Simulation summary

isolated system of one neutral selenium atom and one neutral palladium atom, lowest electronic state found, relative to the separate atoms / scalar-relativistic Hartree-Fock (remark: not checked against measurements) / pair interaction energy at an interatomic distance of 0.3 Å 9614.0 eV / pair interaction energy at an interatomic distance of 0.4 Å 4536.1 eV / pair interaction energy at an interatomic distance of 0.45 Å 3244.6 eV / pair interaction energy at an interatomic distance of 0.5 Å 2304.7 eV / pair interaction energy at an interatomic distance of 0.6 Å 1250.5 eV / pair interaction energy at an interatomic distance of 0.7 Å 739.2 eV
gas-phase ion-pair dissociation e⁻ + VCl3(NCO) → VCl2(NCO)⁺ + Cl⁻ + e⁻ / PBE0-D3(BJ)//ωB97X-D3(BJ) (remark: not checked against measurements) / 0 K thermochemical limit for the reaction 8.55 eV
non-crystalline In-Ga oxide of metal composition In:Ga = 3:1, O vacancy (charge +1; the missing O was bonded to 3 In and 1 Ga; nearest metals Ga at 1.9 Å, In at 2.1 Å, In at 2.4 Å, In at 2.5 Å and In at 3.7 Å) / DFT-HSE06 (remark: not checked against measurements; a learned potential made the glass) / energy with respect to the mean of the two adjacent charge states (positive means this state is never stable) 0.99 eV
bulk ZrF4 crystal (space group C2/c), etch reaction ZrF4(s) + Hacac(g) → ZrF3(acac)(g) + HF(g) / r²SCAN+rVV10 / total reaction energy per atom removed 2.36 eV
BaTiO3 (perovskite, 8 f.u. cell, 1 Mg in place of Ba), stress-free, space group P4mm / r²SCAN+rVV10 (remark: not checked against measurements) / average bond length d_av of Ba 2.822 Å / shortest Ba bond length 2.705 Å / effective coordination number of Ba 11.6 / maximum barium offset with respect to its site in the ideal structure 0.26 Å / average bond length d_av of Mg 2.060 Å / shortest Mg bond length 2.060 Å
reaction CH2F2⁺(g) → CHF2⁺(g) + H(g) / ωB97M-V//ωB97X-D3(BJ) (remark: not checked against measurements) / D(0 K) 0.49 eV
cubic In2O3, S_O center, net spin 0 μB at charge +4 and 1 μB at charge +3, in a metastable form at charge +4 / HISS (remark: the same atoms are lower as another defect; a lower electronic state was found; one charge is never the lowest (negative U); from an extrapolated curve; such values missed their lab check) / structural relaxation energy of the q = +3 state from the atomic positions of the q = +4 state 3.38 eV
pristine (-111) facet of monoclinic-phase ZrO2, ordered monolayer of the carboxylic acid C7H6O2 (R-COOH → RCOO* + H*, R = phenyl, H* on a surface anion) / BEEF-vdW on rev-vdW-DF2 geometries (remark: this kind of calculation missed its lab check) / packing density with the lower energy per molecule (2.25 vs. 4.51) 2.25 molecules/nm²
diamond cubic Si, (Zn_Si–Zn_Si) defect complex, charge +1, spin 1/2, about C2h symmetry, nucleus: Si with 4 Si at 2.35 to 2.36 Å, 5.9 Å from the atom with the most spin, mean of 4 alike / DFT-HSE06 (remark: probably depends on the cell's size; sensitive to the k-mesh; rough, as it's sensitive to the k-mesh; the isotropic part lacks core polarization) / isotropic HFCC of ²⁹Si -1.09 MHz / ²⁹Si dipolar hyperfine coupling T (A∥ = a_iso + 2T) -1.27 MHz
Mo (110), bare, MoOCl4 adsorbed on a full inhibitor layer of butylphosphonic acid (bound by BuPO3H2 → PC4H10O3* + ½ H2; 5.9 per nm²), less one molecule per cell,, 1.54 nm² cell / rev-vdW-DF2//r²SCAN+rVV10 (remark: not checked against measurements; the adsorbed precursor is ionized, so this holds only at about one per cell; the reference layer relaxed to a lower form) / molecular ΔE_ads (negative for binding) -2.18 eV
the reaction OH* → H* + O* on Rh(211) / RPBE//rev-vdW-DF2 (remark: not checked against measurements) / energy of reaction with all species adsorbed separately 0.14 eV
gas-phase reaction AlH2(NHMe) → AlH + MeNH2 / transition-state theory on r²SCAN-D4//PBE0-D3(BJ) (remark: not checked against measurements; the program warned about an electronic state) / log10 of the high-pressure-limit unimolecular rate constant k∞ in s⁻¹ at 200 °C -15.8 / log10 of the high-pressure-limit unimolecular rate constant k∞ in s⁻¹ at 300 °C -10.7 / log10 of the high-pressure-limit unimolecular rate constant k∞ in s⁻¹ at 400 °C -7.1